First-principles data

r²SCAN predicts that P on O's site in α-NbO2 (space group I41/a) (on the 16f site with 3 Nb neighbours at a mean 2.04 Å) has a minimum P–Nb interatomic distance in charge state +1 of 2.30 Å, a phosphorus displacement from the lattice site in the +1 charge state of 0.73 Å, a minimum P–Nb interatomic distance in charge state 0 of 2.35 Å, a phosphorus displacement from the lattice site in the 0 charge state of 0.91 Å, a minimum P–Nb interatomic distance in charge state -1 of 2.24 Å and a phosphorus displacement from the lattice site in the -1 charge state of 0.11 Å.